DFT results

Formula; Space group; Case; Theory; Remark; Result
CuZn2AlSe4; I-42m; Zn on Al's site; r²SCAN with HSE06 band edges; -; "transition level ε(0/−) measured from the VBM 0.11 eV; transition level ε(0/−) measured down from the CBM 2.13 eV"
K2Ag4S3; C2/m; K vacancy, site 4i at 0.17 0 0.34; r²SCAN with HSE06 band edges; -; "transition level ε(0/−) measured from the VBM 0.03 eV; transition level ε(0/−) measured down from the CBM 0.85 eV"
CuAlS2 (copper aluminium disulphide); #115; S vacancy; DFT-HSE06; -; "transition level ε(2+/0) measured from the VBM 0.39 eV; transition level ε(2+/0) measured down from the CBM 2.37 eV; transition level ε(0/−) measured from the VBM 1.72 eV; transition level ε(0/−) measured down from the CBM 1.03 eV"
Bi4V2O11; #2; O interstitial; r²SCAN with HSE06 band edges; further charges may be stable; "transition level ε(2+/+) measured from the VBM 0.95 eV; transition level ε(2+/+) measured down from the CBM 2.35 eV; transition level ε(+/2−) measured from the VBM 0.97 eV; transition level ε(+/2−) measured down from the CBM 2.33 eV"
MgGa2SiAs4; #121; H interstitial defect; DFT-HSE06; -; "transition level ε(+/−) measured from the VBM 1.00 eV; transition level ε(+/−) measured down from the CBM 0.55 eV"
B3 aluminium arsenide; -; complex formed by an As vacancy and substitutional O on the As site; DFT-r2SCAN; "the host may rearrange around O_As–v_As(0); the host may rearrange around O_As–v_As(-1); O_As–v_As can rearrange into a lower defect"; transition level ε(0/−) measured from the VBM 1.27 eV
Ga4GeSb2Te; I-42m; N on Te's site; DFT-HSE06; -; "transition level ε(0/−) measured from the VBM 0.01 eV; transition level ε(0/−) measured down from the CBM 0.90 eV"
orthorhombic lanthanum gallium oxide; #62; O interstitial; r²SCAN with HSE06 band edges; further charges may be stable; "transition level ε(0/2−) measured from the VBM 3.03 eV; transition level ε(0/2−) measured down from the CBM 2.38 eV"
CdAlSbS; R3m; N on S's site; DFT-HSE06; -; "transition level ε(0/−) measured from the VBM 0.05 eV; transition level ε(0/−) measured down from the CBM 0.99 eV"
Al5C3N; P63/mmc; C on Al's site, site 4f at 1/3 2/3 0.05; DFT-HSE06; -; "transition level ε(+/−) measured from the VBM 1.85 eV; transition level ε(+/−) measured down from the CBM 0.47 eV"
Cu2CdSnSe2S2; C2; In on Cd's site; DD-RSH-CAM; -; "transition level ε(+/0) measured from the VBM 1.20 eV; transition level ε(+/0) measured down from the CBM 0.00 eV"
β-Si3N4; P63/m; C on Si's site next to C on Si's site; DFT-r2SCAN; -; "transition level ε(+/0) measured from the VBM 0.66 eV; transition level ε(0/2−) measured from the VBM 2.62 eV"